Calculated properties

When A15 Cr3Si is calculated with HISS, the density of electronic states g(E) within roughly 0.4 eV on either side of the Fermi level is 0.433 states/eV per atom. We ran DFT (r2SCAN) on Co5Al3Ga3 (Imm2, no. 44) and found that its density ρ is 7.272 g/cm^3, its mean nearest-neighbour (NN) spacing is 2.424 Å, its lattice parameter a is 4.004 Å, its b-axis lattice constant is 11.98 Å, its c-axis lattice parameter is 5.566 Å and its average distance d_avg from Ga to the 12 nearest atoms is 2.607 Å. We ran DFT-PBEsol on a neutral gold-on-bismuth antisite in YAuBi2 (P4/mmm, no. 123) (32-atom supercell, elemental reference states) and found that its ΔE_f is -0.05 eV. When tin on the selenium site in wurtzite CdSe (P63mc, no. 186) (substitution level 1/18) is calculated with DFT (r2SCAN), the M_tot per cell is 2 μB and the largest on-site spin moment is 0.487 μB. We ran DFT (r2SCAN) on a neutral molybdenum-on-zinc antisite in MoZn3 (Pm-3m, no. 221) (32-atom simulation cell) and found that its mean radial displacement of the defect's first coordination shell (positive outward) is 0.002 Å and its maximum displacement of a host atom from its unrelaxed position is 0.037 Å. We ran hybrid DFT (HSE06) on a (10-10) slab of Y3Pd2Sn3 (P-62m, no. 189) (19.6 Å thick film) (remark: doubtful) and found that its density of electronic states g(E) within roughly 0.2 eV on either side of the Fermi level is 0.504 states/eV per atom. We ran optB88-vdW on cubic perovskite BaSnO3 (remark: doubtful: the gap is so narrow that the bands may be crossed or inverted) and found that its calculated bandgap is 0.08 eV. In the lab, it shows a band gap of 3.0 eV (perovskite, approximate). We ran DFT (r2SCAN) on a (001) slab of Co3Ni (Pmmn, no. 59) (12.8 Å thick film) and found that its vacuum work function is 4.78 eV.